{"formula": "clean (100) surface of TiN", "case": "reaction C5H4N* + H2O → pyridine + OH* at a full inhibitor layer of pyridine (bound by pyridine → C5H4N* + ½ H2; 4.5 per nm²), 1.78 nm² cell", "xc": "optB88-vdW//r²SCAN+rVV10", "remark": "r2SCAN+rVV10 missed its lab check on layers' densities and losses", "activation barrier (from the adsorbed state) [eV]": 0.26, "transition-state energy (relative to the separated reactants) [eV]": -0.63, "reaction energy (from the separated reactants to the adsorbed products) [eV]": -1.72, "reaction energy (from the separated reactants to the separated products) [eV]": -0.46, "desorption energy of the gaseous product [eV]": 1.26}